Calculated properties

r2SCAN meta-GGA run on cubic Ag1 Pd6 Pt1 in Fm-3m finished: V/N = 15.2 Å³/atom
r2SCAN meta-GGA run on tetragonal Pd15 Sb4 Y1 in P4/mmm, 121Sb Mössbauer spectrum finished: site-averaged isomer shift δIS (rel. to InSb) = 0.57 mm/s